## diffusion of the pair of substitutional Al and a vacancy on Co sites along the Σ11 (113)[1-10] symmetric tilt grain boundary in fluorite CoSi2
RPBE results
remark: not checked against measurements; the defect's lowest form includes an antisite, and might come apart
energy change on moving the defect from bulk CoSi2 to the boundary (negative if energetically favourable): -1.76 eV